HSE predicts that STe [P1, No. 1] has a calculated largest E_g near the Fermi energy of 1.228 eV and a calculated energy gap between occupied and unoccupied states of 1.228 eV.

r2SCAN+rVV10 gives a neutral Au vacancy (next to 4 Ag and 8 Au) in VAu6Ag [P4/mmm] (32-atom cell) an electronic density of states near the Fermi level (within about 0.4 eV) of 0.520 states/eV per atom, a total magnetic moment per cell of 0.000 Bohr magnetons and a largest single-site spin moment (m_max) of 2.684 Bohr magnetons.

HISS predicts that a (100)-oriented surface of SiTaZr [P4/nmm, No. 129] (d_slab = 5.7 Å) has an electronic density of states near the Fermi level (within about 0.2 eV) of 0.732 states/eV per atom.

GGA-PBEsol gives a (101)-oriented surface of PdTl2 [I4/mcm, No. 140] (d_slab = 6.5 Å) an electron work function of 4.02 eV.

r²SCAN predicts that the point defect Ag_Mg (q = 0) in Ag5MgY2 [I4/mmm, No. 139] (32 atoms per supercell, pure elements as reference) has a formation energy of 0.27 eV.

SCAN+rVV10 predicts that 413 MAX phase AlN3Ti4 has a ΔH_f of -1.73 eV per atom.

optB86b-vdW predicts that the point defect Bi_W in Mo3Se7TeW [P3m1, No. 156] (substituted fraction x = 1/4) has a calculated energy gap between occupied and unoccupied states of 0.000 eV.

r²SCAN gives Ag2Al2Y [Cmme, No. 67] an electronic density of states near the Fermi level (within about 0.4 eV) of 0.462 states/eV per atom.

TM gives a (001)-oriented surface of VW2 [I4/mmm, No. 139] (d_slab = 9.2 Å) an electron work function of 4.37 eV.

HSE gives a neutral Al-on-Mg antisite in MgInAl [I4mm] (27-atom cell, from the pure elements) (remark: doubtful: it includes the strain energy of another functional's geometry) a formation energy of 0.36 eV.

rVV10 predicts that a (001)-oriented surface of CaPZr [P4/nmm, No. 129] (d_slab = 7.7 Å) (remark: doubtful: it includes the strain energy of another functional's geometry) has a surface energy per unit area of 0.61 J/m^2.

BEEF-vdW gives the point defect Sb_Sn (site 1 of 2) in Pb2S3Se3Sn4 [P2/m, No. 10] (substituted fraction x = 1/8) (remark: doubtful: it includes the strain energy of another functional's geometry) a ΔE_sub of 1.07 eV.

GGA-PBEsol gives a (10-10)-oriented surface of Al3FeSn2Y3 [P-62m, No. 189] (d_slab = 12.4 Å) an electronic density of states near the Fermi level (within about 0.2 eV) of 0.682 states/eV per atom.

HSE predicts that Al4Fe5Si [P4/mmm, No. 123] has an electronic density of states near the Fermi level (within about 0.2 eV) of 0.139 states/eV per atom, a spin polarization P close to the Fermi level of -9.99 % and a largest single-site spin moment (m_max) of 1.306 Bohr magnetons.

PET-MAD-S 1.6+D3(BJ) (machine-learned potential) predicts that Cs2Tl3I2Br3 [C2/m] has a ΔH_f of -1.44 eV per atom.

MS0 predicts that Ni substituting for Si in TiSi2 [P3212] (1 in 18) has an electronic density of states near the Fermi level (within about 0.4 eV) of 0.517 states/eV per atom.